Calculated properties

Formula, Symmetry, Theory, Result
triclinic Ge2 Mo1 P6, #2, r2SCAN+rVV10, heat of formation -0.2 eV per atom
CaC2-type BaC2, -, diffusion Monte Carlo on cohesion (with LDA's fixed nodes), DMC atomization energy per atom 5.81 eV per atom